Computed values

| crystal | symmetry | functional | result |
|---|---|---|---|
| GeTa | Immm | GGA-PBEsol | average DOS within approximately ±0.2 eV of the Fermi level 0.245 states/eV per atom; average v_F 3.870 10⁵ m/s; isotropic shear modulus μ (Hill approximation) 79.93 GPa; VRH Young's modulus 207.8 GPa; Poisson's ratio (Voigt–Reuss–Hill average) 0.300; longitudinal sound velocity v_l (polycrystalline) 4.770 km/s |
| CoPtAs | F-43m | r²SCAN | largest local magnetic moment (spin contribution) 1.199 μB; Poisson's ratio (Voigt–Reuss–Hill average) 0.368; longitudinal sound velocity v_l (polycrystalline) 4.041 km/s; shear sound speed (polycrystalline) 1.848 km/s; elastic Debye temperature θ_D 249.9 K |